Computed values

With rev-vdW-DF2, we obtain for H2O adsorbed on N/Ti-terminated TiN(100) (remark: this method missed its lab check) an adsorption energy E_ads (negative = bound) of -0.61 eV.

Calculations on MgCp2 adsorbed on fluorinated monoclinic HfO2(-111), with 18.3 F per nm² (coverage 0.76 per nm², intact) with r2SCAN+rVV10 (remark: not checked against measurements; partly dissociated, with a bond stretched by over 18%; the surface is metastable, as it has a lower form; a bond of the surface opens) yield an adsorption energy (negative if bound) of -1.05 eV.

Calculations on MeNH2 adsorbed on Si(111), with one H on each top Si atom (coverage 0.87 per nm², intact) with CCSD(T)-corrected RPA+rSE//r2SCAN+rVV10 (remark: not checked against measurements) yield an adsorption energy (negative if bound) of -0.21 eV.

With RPBE//rev-vdW-DF2, we obtain for RuO3 on N-precovered Ru(0001) (5.9 N/nm²) (1.02 nm² cell) (remark: the same calculation in rev-vdW-DF2 missed its lab check on clean surfaces) an adsorption energy E_ads (negative = bound) of -2.16 eV and a shift in adsorption energy vs. the clean surface (positive if weaker) of 1.40 eV.

Calculations on N2O adsorbed on bare α-Al2O3(0001) (coverage 0.73 per nm², intact) with ωB97M-V//r2SCAN+rVV10 yield an adsorption energy (negative if bound) of -0.78 eV.

With ωB97M-V//r2SCAN+rVV10, we obtain for benzaldehyde adsorbed on diamond(100)-(2×1), with one H on each dimer atom (coverage 0.99 per nm², intact) (remark: not checked against measurements) an adsorption energy (negative if bound) of -0.64 eV.

With rev-vdW-DF2//r2SCAN+rVV10, we obtain for benzotriazole adsorbed on amorphous SiO2 with 4.1 Si-CH3 per nm² (coverage 0.69 per nm², intact) (remark: not checked against measurements; one small patch, and a learned potential made the glass) an adsorption energy (negative if bound) of -0.76 eV.

With rev-vdW-DF2//r2SCAN+rVV10, we obtain for SiH4 adsorbed on amorphous Si3N4 with 4.3 NH2 and 4.3 NH per nm² (coverage 0.86 per nm², intact) (remark: not checked against measurements; one small patch, and a learned potential made the glass; the surface is metastable, as it has a lower form) an adsorption energy (negative if bound) of -0.34 eV.

Calculations on MeNH2 adsorbed on hydroxylated monoclinic ZrO2(-111), with 4.5 bridging OH per nm² (coverage 0.75 per nm², intact) with RPA@PBEsol//r2SCAN+rVV10 (remark: not checked against measurements; a bond of the surface opens) yield an adsorption energy (negative if bound) of -1.25 eV.

With r2SCAN+rVV10//rev-vdW-DF2, we obtain for HCOOH on O-precovered Mo(110) (10.7 O/nm²) (1.12 nm² cell) (remark: the same calculation in rev-vdW-DF2 missed its lab check on clean surfaces; the layer rearranges into a lower form than its reference) an adsorption energy E_ads (negative = bound) of -1.35 eV and a shift in adsorption energy vs. the clean surface (positive if weaker) of 0.58 eV.

Calculations on Cl2 on the fully Si–OH terminated 4H-SiC(0001) surface (coverage 1.02 per nm², intact) with r2SCAN+rVV10 (remark: not checked against measurements; an idealized termination) yield an adsorption energy (negative if bound) of -0.27 eV.

With r2SCAN+rVV10//rev-vdW-DF2, we obtain for RhCl(PF3)2 on NH-precovered Rh(111) (5.7 NH/nm²) (1.57 nm² cell) (remark: the same calculation in rev-vdW-DF2 missed its lab check on clean surfaces; the slab's lower magnetic state isn't used) an adsorption energy E_ads (negative = bound) of -3.47 eV.